Simulation summary

When IrRh8Ru2V (No. 123) is calculated with r2SCAN, for the best-conducting or the mean polarisation, the ħω_p of the lowest plasmon (most conductive polarisation or polarisation average) is 9.50 eV.
We ran revTPSS on Ti4La3Si2N11 (No. 100) and found that its mean atomic volume is 14.3 A^3/atom.